We ran optB88-vdW//rev-vdW-DF2 on C2H4 on the Al-terminated (10-11) surface of Ni2Al3 (remark: the same calculation in rev-vdW-DF2 missed its lab check on binding energies) and found that its ΔG_ads (harmonic approximation, 200 °C, 10 Pa) is -0.50 eV, its ΔG_ads (harmonic approximation, 300 °C, 10 Pa) is -0.25 eV and its ΔG_ads (harmonic approximation, 400 °C, 10 Pa) is 0.00 eV.

When Al(Me-amd)I2 on the Al-terminated NiAl(100) slab (Me-amd: N,N'-dimethylacetamidinate) is calculated with rev-vdW-DF2 (remark: this method missed its lab check on binding energies; a bond is so stretched that an adsorbate may be little more than its pieces), the ΔG_ads (harmonic approximation, 200 °C, 10 Pa) is -2.00 eV, the ΔG_ads (harmonic approximation, 300 °C, 10 Pa) is -1.65 eV and the ΔG_ads (harmonic approximation, 400 °C, 10 Pa) is -1.30 eV.